clean rutile SnO2(110), ordered monolayer of the carboxylic acid C12H22O2 (R-COOH → RCOO* + H*, R = undec-10-enyl, H* on a surface anion), 3.11 molecules/nm², 2 per cell by rev-vdW-DF2 (remark: sensitive to the slab's thickness) -> total number of gauche linkages in the tails 0 per cell, average number of bonds to the surface 1.5 per molecule, mean bond length between adsorbate O and surface Sn 2.17 Å
C in Fd-3m, Ge replacing C at the 90° Lomer dislocation, Burgers vector 1/2⟨110⟩, line along ⟨110⟩, glide plane (001), core structure: 5/7 ring, one defect per 10.1 Å of line by HSE06 on r²SCAN geometries (remark: the same calculation in r2SCAN missed its lab check in Si; the crystal between the cell's cores is strongly sheared) -> dislocation binding energy for a Fermi level 0.03 eV above the valence band maximum, positive if attractive 5.60 eV, dislocation binding energy for a Fermi level 4.49 eV above the valence band maximum, positive if attractive 5.60 eV
Si, gallium substitutional adjacent to a gold substitutional, charge 0, spin 1, about C3v symmetry, nucleus: Si with 3 Si at 2.34 to 2.37 Å and 1 Ga at 2.39 Å, 4.01 Å from the atom with the most spin, mean of 3 alike by PBEsol on HSE06 geometries (remark: the ground state is unsure; the isotropic part lacks core polarization) -> Fermi-contact hyperfine coupling a for silicon-29 -5.92 MHz, anisotropic HF interaction constant b for ²⁹Si (defined by A∥ = a + 2b) -2.12 MHz
interfacial diffusion of Si along the Ti-terminated Al(111)–TiN(111) coincidence boundary, coincidence-site match of 13:12 surface cells, θ = 16.1°, TiN strain -1.7%, -1.7% by RPBE (remark: the same calculation in r2SCAN missed its lab check; an idealized interface) -> energy penalty for substitutional occupancy by Si relative to its most stable state there 0.00 eV, energy of the Si–vacancy pair on the Al lattice sites above the Si ground-state configuration there 0.51 eV, relative stability of the Si interstitial/interstitialcy (energy above the lowest-energy Si state there) 1.16 eV
the reaction Al(N(CH3)2)2(acac)* → Al(N(CH3)2)2* + acac* on Al/Cu-terminated θ-CuAl2(101), acac: acetylacetonate by rev-vdW-DF2 (remark: this method missed its lab check; the surface itself rearranges) -> barrier height from the adsorbed reactant to the transition state 0.80 eV, apparent activation energy relative to the gas-phase reactant -1.35 eV
amorphous In-Ga-Zn oxide (In:Ga:Zn = 2:1:2), O atom (bonded to 3 In and 1 Zn; 2.53 Å from the defect) at an O vacancy with one H 2.1 Å away (charge -1; as H on metal; the missing O was bonded to 3 In and 1 Zn; the metals nearest to the vacant site are Zn at 1.7 Å, In at 1.7 Å, In at 2.1 Å, In at 2.6 Å and Zn at 3.6 Å) by HSE06 on r²SCAN geometries (remark: such values missed their lab check; a learned potential made the glass; it may ionize in a larger cell; metals trap two of the electrons, and in HSE06 such forms are almost never as stable as charge +1) -> electric quadrupole coupling constant C_Q of the O-17 nucleus -2.15 MHz
HfO2 in Pca21, Al on Hf's site next to a vacancy of O, charge 0, spin 1/2, on the O site with 4 Hf at a mean 2.18 Å, about C1 symmetry, nucleus: O with 4 Hf at 2.12 to 2.22 Å, 2.21 Å from the atom with the most spin by HSE (remark: the electron may be partly the host's own) -> ¹⁷O principal hyperfine coupling constant (smallest in magnitude) -10.2 MHz, principal component of A(¹⁷O) with the second-largest magnitude -10.3 MHz, ¹⁷O HFC principal value A_ii (greatest in magnitude) -21.8 MHz, core contribution to the ¹⁷O Fermi contact term 2.16 MHz
monoclinic O2Zr, gold substituting for zirconium, charge state 0, total spin 1/2, approximate point group C1 by PBEsol on HSE06 geometries (remark: this charge is never the stable one) -> total spin population on the Au atoms 0.02 electrons, total spin population on the O atoms 1.01 electrons, total spin population on the Zr atoms -0.03 electrons
fragmentation Ta(CO)2(a) → Ta(CO)(a) + CO(a) on (10-11)-oriented ε-TaN with nitrogen termination by r²SCAN+rVV10//rev-vdW-DF2 (remark: the same calculation in rev-vdW-DF2 missed its lab check) -> barrier height from the adsorbed reactant to the transition state 0.97 eV
anatase TiO2(101), fluorinated (5.2 terminal + 5.2 bridging F nm⁻²), with 1.7 O nm⁻² each exchanged for 2 F, surface area of 1.16 nm² per cell by r²SCAN+rVV10 (remark: a rebuilt layer, which a real surface needn't reach) -> mean Bader charge before modification of surface Ti bonded to 1 F of the added atoms 2.40 e, mean net atomic charge (Bader) after modification, surface Ti with 1 added F neighbours 2.41 e, mean back-bond length before the modification step for surface titanium that takes up 1 added F (only bonds to fluorine and oxygen that remain intact) 1.957 Å, mean back-bond length after the modification step for surface titanium bearing 1 added F (intact bonds to fluorine and oxygen only) 1.946 Å
aqueous-phase scission of the silicon–oxygen bond in SiF3-OSiH3 (a molecular model for SiO2) by HF, no explicit water beyond the model, etchant concentration 1 mol·L⁻¹, associative mechanism by ωB97M-V/C-PCM//B3LYP-D4 (remark: this method missed its lab check) -> relative Gibbs energy of the pre-reactive complex (25 °C, separated reactants as zero) 16.7 kJ/mol, Gibbs free energy of the first transition state (Si-F bond formation and H transfer) relative to the separated reactants at 25 °C 105.7 kJ/mol, ΔG of the adduct intermediate with respect to the separate reactants at 25 °C 22.0 kJ/mol, G(product complex) − G(separated reactants) at 25 °C 23.9 kJ/mol
amorphous InGaZnO4 with 6.9 OH per nm², band of the C-C stretch of CH3 bonded to C (mixed with the rock of CH3 bonded to C; the higher in wavenumber of 2 such; one mode per cell) at the reacting site after the step O-AlMe(OiPr)* + H2O → O-Al(OH)(OiPr)* + CH4 (earlier: AlMe2(OiPr) monomer binds at O-H and loses Me as CH4), 1.2 nm² cell by rev-vdW-DF2 (remark: one small patch, and a learned potential made the glass; the product may have lower forms) -> mean internuclear distance r of the bonds taking part in the stretch 1.521 Å
the reaction Pt(CH3)2(cod)* → Pt(CH3)(cod)* + CH3* on Pt(111), cod: 1,5-cyclooctadiene by rev-vdW-DF2 (remark: this method puts whole depositions too far uphill) -> ΔE of reaction with adsorbates at infinite separation -0.61 eV
hexagonal La2O3, zirconium substituting for lanthanum adjacent to hafnium substituting for lanthanum, charge +1, spin 1/2, about Cs symmetry, nucleus: La with 7 O at 2.36 to 2.79 Å, 6.49 Å from the atom with the most spin, mean of 2 alike by PBEsol on HSE06 geometries (remark: this charge is never the stable one; the isotropic part lacks core polarization) -> ¹³⁹La Fermi contact hyperfine coupling 15.4 MHz, lanthanum-139 axial hyperfine parameter b (with A∥ = a + 2b) -0.27 MHz
4H-CSi in P6_3mc, interstitial fluorine atom adjacent to chlorine substituting for carbon, 4H polytype, charge -1, spin 1/2, on the hexagonal site of C, about C1 symmetry, nucleus: Si with 3 C at 1.83 to 1.84 Å, 1 Cl at 2.53 Å and 2 Si at 2.64 Å, with the most spin by HSE (remark: the isotropic part lacks core polarization) -> ²⁹Si principal hyperfine coupling constant (smallest in magnitude) -43.5 MHz, intermediate-magnitude principal value of the ²⁹Si hyperfine tensor -43.6 MHz, ²⁹Si A-tensor eigenvalue of greatest magnitude -184 MHz
wurtzite AlN(0001) capacitor with short-circuited Pt(111) electrodes, 8 cation planes thick, fcc Pt strained to fit the film, single domain, with 1/3 F added for each outermost cation at its top interface, polarized away from the top interface by HSE06 band edges on the r²SCAN+rVV10 line-up (remark: this method missed its lab check; an interface reacted) -> φ_Bn at the interface where P points from the electrode into the film 3.15 eV, n-type Schottky barrier with polarisation pointing towards the interface 3.62 eV, hole Schottky barrier height with polarization pointing away from the interface 2.54 eV, hole Schottky barrier height with polarization pointing toward the interface 2.06 eV
isolated Co adatom on Cu(100) whose top layer contains W at a fraction of 1/4 by transition-state theory on PBEsol (remark: not checked against measurements; a lower site may have been missed; the adatom is metastable, as it's lower once it enters or rearranges the surface; the adatom is partly embedded, or the surface buckles under it; probably depends on the cell's size; the added element's arrangement is assumed; the prefactor is assumed, and may be tenfold off) -> hopping rate per path in the second easiest direction at 25 °C 50 s⁻¹, hopping rate per path in the second easiest direction at 100 °C 7800 s⁻¹, hopping rate per path in the second easiest direction at 250 °C 2.5e+06 s⁻¹, hopping rate per path in the second easiest direction at 400 °C 6e+07 s⁻¹
MgO, vacancy on the magnesium sublattice adjacent to sodium substituting for magnesium, charge +1, spin 2, about C2v symmetry, nucleus: O with 4 Mg at 2.02 to 2.21 Å and 1 Na at 2.25 Å, with the most spin, mean of 2 alike by DD-PBE0 on HSE06 geometries -> Fermi contact hyperfine coupling a_iso of ¹⁷O -11.6 MHz, electron–nuclear dipolar coupling constant T for ¹⁷O (A∥ = A_iso + 2T) -31.1 MHz, ¹⁷O C_Q -16.3 MHz, spin density integrated over the atom's Voronoi cell 0.858 electrons
cyclo[C(CHCH3)CHCHCHCH] adsorbed on Ru/Si-terminated CsCl-type RuSi(110) precovered with 12.3 Si per nm², in-plane cell area 0.97 nm² by r²SCAN+rVV10//rev-vdW-DF2 (remark: the same calculation in rev-vdW-DF2 missed its lab check on clean surfaces; the clean surface was searched harder than the layer) -> adsorption energy penalty vs. the clean surface (positive = weaker binding) 0.05 eV
adsorbed AlHF2 on Al-terminated NiAl(100) by detailed balance with unit sticking on r²SCAN+rVV10//rev-vdW-DF2 (remark: the same calculation in rev-vdW-DF2 missed its lab check on binding energies) -> log₁₀ of the desorption rate coefficient in s⁻¹ at 200 °C -12.9, log₁₀ of the desorption rate coefficient in s⁻¹ at 300 °C -7.6, log₁₀ of the desorption rate coefficient in s⁻¹ at 400 °C -4.0
AlN, zinc substituting for aluminum adjacent to calcium substituting for aluminum, ground-state configuration in each charge state by DD-r²SCAN (remark: not checked against measurements) -> relaxation volume ΔV_rel of the -1 charge state, Fermi energy at the valence band edge 15.8 Å3, relaxation volume at charge -1, Fermi level at the bottom of the conduction band 8.8 Å3, linear strain dependence of the formation energy under in-plane biaxial tension on (001), defect charge -1, Fermi level pinned at the valence band edge -494 meV/%, slope of defect formation energy vs. tensile strain, uniaxial stress along [100], charge -1, Fermi level at the valence band edge -176 meV/%
CN4Si2 in Aea2, tantalum substituting for silicon by DD-RSH-CAM (remark: a further charge may be stable; this method missed its lab check) -> q_max (stable charge states) 1 e
amorphous SiO2 containing one OH for every six silicon atoms (simulated as Si36O75H6), reaction Si-OH + CH3OH → Si-OCH3 + H2O of one molecule with one Si-OH bond, at a representative 1.61 Å Si–O bond, with the attacked Si coordinated by 4 O, and the leaving O by 1 H and 1 Si at 127° to that bond by r²SCAN on r²SCAN+rVV10 geometries (remark: not checked against measurements; the glass is a bond-switching model) -> pre-reaction complex (PRC) formation energy from the free gas molecule and the empty glass host -0.17 eV
Zn4SeS3 in P-43m, interstitial Mg, an ordered alloy by HSE -> distance between Mg and its nearest neighbor S in the +2 charge state 2.62 Å
Al2O3(0001) (α phase, clean surface), ordered monolayer of the thiol C18H38S (R-SH → RS* + H*, R = octadecyl, H* on a surface anion) by rev-vdW-DF2 (remark: not checked against measurements; a small difference, which magnifies errors) -> reaction energy per additional molecule as coverage goes from 2.56 to 3.41 nm⁻² (negative if favourable) -3.0 eV, reaction energy per additional molecule as coverage goes from 3.41 to 5.11 nm⁻² (negative if favourable) -2.6 eV
a free-standing (112) film of 8 cation layers cut from tetragonal (P42/nmc) Hf0.5Zr0.5O2, indexed on a 3.6 × 3.6 × 5.2 Å cell, Hf and Zr in alternate planes, with 1 × (O replaced by NH) on each face per 37 Å² cell by r²SCAN+rVV10 (remark: the same calculation in HSE06 missed its lab check; it may have no barrier to the lower form; sensitive to the arrangement of H; only metastable; the k-mesh can miss a band edge) -> ionisation energy I from bulk E_v (mean of top and bottom faces) 6.59 eV
amorphous In-Ga oxide (In:Ga = 1:2), In atom (neighbours O at 2.10, 2.14, 2.16, 2.43 and 2.44 Å; nearest metal Ga at 2.90 Å; 3.36 Å from the defect) with the most spin in its sphere at an O vacancy holding one H (charge 0; as H on metal; the missing O was bonded to 1 In and 2 Ga; nearest metals Ga at 1.7 Å, Ga at 1.9 Å, Ga at 3.0 Å, Ga at 3.2 Å and In at 3.3 Å) by LAK on r²SCAN geometries (remark: not checked against measurements; a learned potential made the glass; it may ionize in a larger cell; the isotropic part lacks core polarization; this form is never the stable one in HSE06) -> A_iso(¹¹⁵In) 2595 MHz, smallest-magnitude principal value of the ¹¹⁵In hyperfine tensor 2534 MHz, middle eigenvalue of the In-115 hyperfine matrix (ordered by magnitude) 2540 MHz, largest-magnitude eigenvalue of the In-115 hyperfine matrix 2710 MHz
α-cristobalite SiO2(101) slab bearing 4.9 single silanols (≡Si-OH) per square nanometer of surface, band of the skeletal bend at CH bonded to two C and Ru (2 modes per cell) at the reacting site before the step O-Ru(C5H5)(CO)2* + H2O → O-Ru(OH)(CO)2* + CpH (earlier: RuCpEt(CO)2 binds at O-H and loses Et as C2H6), in-plane cell area of 1.6 nm² by rev-vdW-DF2 (remark: such values missed their lab check in r2SCAN+rVV10) -> ω_harm (intensity-weighted mean) 592 cm⁻¹
second transition state for Ta–O bond cleavage by aqueous F⁻ in the Ta2O5 cluster model TaO(OH)2-OTaO(OH)2, no further explicit waters, etchant at 1 mol/L, a path on which the metal first binds the new group; at this point: Ta-O breaks by ωB97M-V/SMD//B3LYP-D4 -> Ta(central)–O(leaving) Wiberg index 0.04, partial charge on the central Ta from IAO population analysis 1.94 e, IAO partial charge of the leaving oxygen atom -0.81 e
Cu2O in Pn-3m, chlorine substituting for oxygen, spin magnetic moments of 1 and 0 μB in charge states 0 and -1, respectively, metastable in charge state 0 by r²SCAN (remark: it has rearranged away from the named sites; one charge is never the lowest (negative U); such values missed their lab check) -> structural relaxation energy of the q = 0 state from the atomic positions of the q = -1 state 0.10 eV, dimensionless Huang–Rhys coupling constant S for the defect relaxing in charge state 0 from its charge -1 geometry 11, effective phonon energy ħΩ in charge state 0, along the 0/-1 configuration coordinate 6 meV, structural relaxation energy of the q = -1 state from the atomic positions of the q = 0 state 0.09 eV, dimensionless Huang–Rhys coupling constant S for the defect relaxing in charge state -1 from its charge 0 geometry 12, effective phonon energy ħΩ in charge state -1, along the 0/-1 configuration coordinate 5 meV
interstitial O near the interface of amorphous La2O3 on amorphous SiO2, 1.8 Å into the amorphous La2O3 from interface 1, bonded to 4 La at charge +2, bonded to 4 La at charge -2 by HSE (remark: one site in one model; the defect moves or rebonds away from this site; not converged with the cell's size; its depth differs with its charge; this method missed its lab check; includes rebonding) -> configuration coordinate displacement ΔQ for the +2/0 transition 13.4 amu^½ Å
reaction CH3C(CH2)CH2* → tmm* + H* on Al-terminated Ni2Al3(10-11), tmm: trimethylenemethane by harmonic transition-state theory on optB88-vdW//rev-vdW-DF2 (remark: the same calculation in rev-vdW-DF2 missed its lab check on barriers) -> log10 k_f(200 °C) in s⁻¹ 4.8, log10 k_f(300 °C) in s⁻¹ 6.3, log10 k_f(400 °C) in s⁻¹ 7.3, log10 of the reverse reaction rate per site in s⁻¹ at unit coverages and 300 °C 0.8